Computed values

r2SCAN gives BaMg2In2N4 in C2/m a mean atomic volume of 15.3 A^3/atom.

HSE06 predicts that Ag2O in Fd-3m has a theoretical lowest direct bandgap of 2.15 eV, a density of 3.56 g/cm^3 and a decomposition energy ΔEd (compound minus competing phases) of 91 meV per atom. Experimentally, Ag2O (Pn-3m) has a band gap of 1.2 eV (approximate value) and a density of 7.1 g/cm³ (293 to 298 K).

r²SCAN+rVV10 predicts that Bi1 O6 Sc3 in P2/c has a theoretical lowest direct bandgap of 2.65 eV.

r2SCAN gives C1 O1 Ti2 in R3̄m a mean atomic volume of 10.0 A^3/atom.

r²SCAN+U gives Cu2 Ni1 O4 in C2/c a magnetic moment of 0.00 Bohr magnetons per atom.

r²SCAN+rVV10 predicts that Al1 Fe2 Sb1 in P4mm (remark: the magnetic order is undecided) has a magnetic moment of 0.00 Bohr magnetons per atom.

r2SCAN predicts that the (112̄) facet of monoclinic thallium gallium diselenide (remark: perhaps lowered by a distortion) has a surface energy σ of 0.23 J/m^2.

r²SCAN+rVV10 gives Ge1 Rh2 S5 in P1̄ a theoretical VBM–CBM gap of 0.00 eV.

r2SCAN predicts that Fe3 W1 in Cmcm has a density of 11.65 g/cm^3, a decomposition energy ΔEd (compound minus competing phases) of 147 meV per atom, a cohesive energy of 5.34 eV/atom and a total density of states (TDOS) at EF of 0.70 per eV per atom.

r²SCAN+rVV10 gives Cu2VS2 in P1 a largest site-resolved magnetic moment of 1.92 μB, a saturation magnetic polarisation Js of 0.00 T and a modulus of the electron spin polarization P(EF) of 0.00 %.

vdW-DF-cx gives K1 Sb1 Te2 in C2/c a density of 4.52 g/cm^3 and a decomposition energy ΔEd (compound minus competing phases) of 54 meV per atom.

r2SCAN predicts that Mg1 Ru5 in P312 has a formation enthalpy of 0.03 eV/atom.

HSE06 gives Cs1 Fe1 O4 Si1 in C2 a theoretical lowest direct bandgap of 4.03 eV.

PBEsol predicts that Be3 Co4 Rh5 in P4/mmm has an incompressibility of 233 GPa.

r²SCAN+U+rVV10 gives O4 Pb3 Ti1 in Pnma a mean atomic volume of 17.1 A^3/atom.

r2SCAN gives BaY3InSi2 in Pm (remark: the magnetic order is undecided) a magnetic moment of 0.08 Bohr magnetons per atom.

r2SCAN gives Mo1 Ti1 in Pm3̄m a formation enthalpy of 0.00 eV/atom.

r2SCAN predicts that Ge2 O6 Tc1 in Pbcn has a formation enthalpy of -1.73 eV/atom.

r2SCAN gives K5BaNb6O18 in Immm an incompressibility of 194 GPa.

r2SCAN predicts that PtHg in P4/n has a magnetic moment of 0.00 Bohr magnetons per atom.

r²SCAN+rVV10 predicts that As1 B1 F6 in P2₁ has a formation enthalpy of -2.65 eV/atom.

r2SCAN predicts that B1 Be4 N8 P1 Si2 in P1 has an incompressibility of 248 GPa.

HSE06 gives Bi6 Ca5 Cl6 Ni1 O12 in Pm a theoretical lowest direct bandgap of 3.74 eV.

HSE06 predicts that Cl2 Gd1 Li1 in P6₃/mmc has a theoretical lowest direct bandgap of 0.25 eV.

r²SCAN+rVV10 predicts that O6 Rh2 Sn1 Zn1 in Pca2₁ has a density of 7.61 g/cm^3, a decomposition energy ΔEd (compound minus competing phases) of 44 meV per atom and a cohesive energy of 4.76 eV/atom.

r2SCAN gives the (0001) facet of Al1 Mn3 Na1 O8 in R3̄m (remark: may be polar) a surface energy σ of 0.72 J/m^2.

r²SCAN+rVV10 gives AgCdGaTe3 in Cm a G-modulus of 15 GPa and a Young's modulus of 40 GPa.

r²SCAN+rVV10 gives Pd5Te4 in P3 a density of 8.50 g/cm^3, a decomposition energy ΔEd (compound minus competing phases) of 45 meV per atom, a cohesive energy of 3.92 eV/atom and a total density of states (TDOS) at EF of 0.38 per eV per atom.

r²SCAN+rVV10 predicts that NiSO₃·5H₂O in P1 (remark: the magnetic order is undecided) has a magnetic moment of 0.10 Bohr magnetons per atom.

the RPA on two polymorphs gives defect chalcopyrite zinc thiogallate a random-phase approximation (RPA) correction to the energy with respect to the initial structure of 0.0 meV per atom and an energy with respect to the starting phase in the random-phase approximation of 0.0 meV per atom.

r2SCAN gives La3B2 in Cmmm a formation enthalpy of -0.14 eV/atom.

the relaxation of a second structure type (r²SCAN) gives NaCdP in P4/nmm a theoretical Kohn–Sham gap change on transformation to the half-Heusler phase of -0.20 eV and a volume change on transformation to the half-Heusler structure of -2.1 %.